baddeleyite-type hafnium oxide, C_O, charge +1, spin 1/2, on the O site with 3 Hf at a mean 2.08 Å, about C1 symmetry, nucleus: O with 3 Hf at 2.05 to 2.13 Å, 2.72 Å from the atom with the most spin / DFT-HSE06 / oxygen-17 hyperfine interaction tensor eigenvalue closest to zero: -3.99 MHz / ¹⁷O principal hyperfine coupling constant (middle by magnitude): -4.33 MHz / ¹⁷O HFC principal value Aii (greatest in magnitude): -16.4 MHz / A_iso^core(¹⁷O): 3.14 MHz